Calculated properties

## Pb2SnF6 [Cm]
DFT-HSE06 results
theoretical band gap: 4.20 eV